DFT (r2SCAN) predicts that Sn4AlCu3Ir2Hf5 in P1 (temperature: 300, doping: 20) has a Fermi surface complexity factor at 300 K for an electron concentration of 10²⁰ cm⁻³ of 2.8, a best-to-worst-axis S²σ ratio at 300 K, at the electron concentration that maximises the best-axis S²σ of 3.6, a Fermi surface complexity factor at 300 K for a hole concentration of 10²⁰ cm⁻³ of 2.6, a ratio of the maximum p-type power factor along the best axis to the worst-axis power factor at the same carrier concentration and 300 K of 1.1 and a two-signed thermoelectric power at T = 300 K of 0.0 μV K⁻¹.